Simulation summary

Sc6Mg5Ag (space group Cmmm)
functional: DFT (r2SCAN)
reflectance (450 nm): 54 %
reflectance (550 nm): 57 %
reflectance (633 nm): 56 %
reflectance (650 nm): 56 %

orthorhombic ZnAgMg (space group Immm)
functional: DFT (r2SCAN)
reflectance (450 nm): 74 %
reflectance (550 nm): 70 %
reflectance (633 nm): 69 %
reflectance (650 nm): 71 %

monoclinic InPtGe (space group C2/m)
functional: DFT (r2SCAN)
reflectance (450 nm): 52 %
reflectance (550 nm): 55 %
reflectance (633 nm): 58 %
reflectance (650 nm): 58 %

tetragonal Rh<sub>5</sub>NiFe<sub>4</sub> (space group P4/mmm)
functional: DFT (r2SCAN)
reflectance (450 nm): 61 %
reflectance (550 nm): 58 %
reflectance (633 nm): 58 %
reflectance (650 nm): 58 %

A15 SnZr<sub>3</sub> (space group Pm-3n)
functional: DFT (r2SCAN)
reflectance (450 nm): 47 %
reflectance (550 nm): 55 %
reflectance (633 nm): 58 %
reflectance (650 nm): 59 %

tetragonal AlPdIrTi (space group I-4m2)
functional: DFT (r2SCAN)
reflectance (450 nm): 52 %
reflectance (550 nm): 50 %
reflectance (633 nm): 50 %
reflectance (650 nm): 51 %

monoclinic Ga<sub>3</sub>Cu<sub>2</sub>Ca<sub>4</sub> (space group C2/m)
functional: DFT (r2SCAN)
reflectance (450 nm): 49 %
reflectance (550 nm): 63 %
reflectance (633 nm): 67 %
reflectance (650 nm): 67 %

hexagonal SnTaNi<sub>2</sub> (space group P6<sub>3</sub>/mmc)
functional: DFT (r2SCAN)
reflectance (450 nm): 50 %
reflectance (550 nm): 53 %
reflectance (633 nm): 47 %
reflectance (650 nm): 46 %

tetragonal Rh<sub>4</sub>CaSr<sub>2</sub>As<sub>3</sub> (space group P-4m2)
functional: DFT (r2SCAN)
reflectance (450 nm): 41 %
reflectance (550 nm): 47 %
reflectance (633 nm): 46 %
reflectance (650 nm): 45 %

rhombohedral EuSrTe<sub>2</sub> (space group R-3m)
functional: r2SCAN+rVV10
reflectance (450 nm): 26 %
reflectance (550 nm): 21 %
reflectance (633 nm): 19 %
reflectance (650 nm): 19 %

tetragonal Sn<sub>4</sub>AgIr<sub>3</sub>Ca<sub>2</sub> (space group P-4m2)
functional: DFT (r2SCAN)
reflectance (450 nm): 43 %
reflectance (550 nm): 53 %
reflectance (633 nm): 61 %
reflectance (650 nm): 64 %

orthorhombic Pd<sub>4</sub>Mg<sub>4</sub>Ca<sub>3</sub> (space group Immm)
functional: DFT (r2SCAN)
reflectance (450 nm): 55 %
reflectance (550 nm): 69 %
reflectance (633 nm): 73 %
reflectance (650 nm): 74 %

tetragonal Sn<sub>3</sub>InAu<sub>4</sub>La<sub>2</sub> (space group P-4m2)
functional: DFT (r2SCAN)
reflectance (450 nm): 54 %
reflectance (550 nm): 54 %
reflectance (633 nm): 57 %
reflectance (650 nm): 57 %

tetragonal Cu<sub>4</sub>SrSb<sub>2</sub> (space group P4<sub>2</sub>/mnm)
functional: DFT (r2SCAN)
reflectance (450 nm): 47 %
reflectance (550 nm): 50 %
reflectance (633 nm): 54 %
reflectance (650 nm): 54 %

monoclinic GaZn<sub>2</sub>Ag<sub>2</sub> (space group C2/c)
functional: DFT (r2SCAN)
reflectance (450 nm): 73 %
reflectance (550 nm): 68 %
reflectance (633 nm): 68 %
reflectance (650 nm): 68 %

tetragonal AgRhSc<sub>2</sub> (space group P4/mmm)
functional: DFT (r2SCAN)
reflectance (450 nm): 31 %
reflectance (550 nm): 35 %
reflectance (633 nm): 50 %
reflectance (650 nm): 52 %